With r2SCAN, we obtain for amorphous gallium zinc oxide (1:1 Ga:Zn) with one O replaced by Cl (at an O position whose bonds measured 1.84 and 1.86 Å to Ga and 1.94 Å to Zn before the defect was introduced) (remark: a learned potential made the glass; not checked against measurements; one site in one model; one of its charges may have a lower form; includes a lasting rearrangement of the glass) a (+/-) charge transition level below the CBM of -0.54 eV.
Calculations on O_i in a melt-quenched a-InGaZnO4 model, dT/dt = -270 K/ps during the quench (at a site where it rests at charge 0 as a peroxide ion, with O bonded to Ga at 1.84 Å, Zn at 2.01 Å, and O bonded to In at 2.13 Å) with HSE06 (relaxed in HSE06) (remark: a learned potential made the glass; not checked against measurements, and a related check on crystals missed; the RPA puts such levels lower in energy; one site in one model) yield a (0/2-) charge transition level below the CBM of 1.15 eV.
With HISS, we obtain for amorphous gallium zinc oxide (1:2 Ga:Zn) with one O replaced by F (at an O position whose bonds measured 1.86 and 1.88 Å to Ga and 1.96 Å to Zn before the defect was introduced) (remark: a learned potential made the glass; not checked against measurements; one site in one model; one of its charges may have a lower form) a (+/-) charge transition level below the CBM of -0.17 eV.
With HSE06 (relaxed in HSE06), we obtain for an O vacancy occupied by a single H atom in amorphous In-Hf-Zn-O (In:Hf:Zn = 3:1:2) (averaged over sites) (remark: a learned potential made the glass; not checked against measurements; the RPA puts such levels lower in energy; some of its traps are shallow in r2SCAN, and may ionise in a larger cell; at some sites another trap is over 1 eV lower) a (+/-) charge transition level below the CBM of -0.39 eV and an energy separation E_C − E_T for the +1/-1 transition, each charge state having made any downhill hop of -0.52 eV.
Calculations on Ru on B's site in free-standing monolayer h-BN with HSE06 (remark: the conduction band edge is a weakly bound state; such values missed their lab check) yield a donor ionization energy (+/0) of 5.20 eV and a (0/-) charge transition level below the CBM of 1.68 eV.
With HSE06, we obtain for H interstitial in amorphous In-Hf-O (In:Hf = 5:1) (model 5 (155 atoms/cell)) (remark: a learned potential made the glass; not checked against measurements; the RPA puts such levels lower in energy) an E_CBM − ε(+1/-1) for the lowest-energy site at each q (hydride only at q = -1) of -0.86 eV and an E_C − ε(+1/-1) with each charge state at its lowest-energy site of -0.62 eV.
Calculations on Si_S in 2H-MoS2 (P6_3/mmc, #194) with HSE06 (remark: a charge may not be stable) yield a (-/2-) charge transition level below the CBM of 0.19 eV.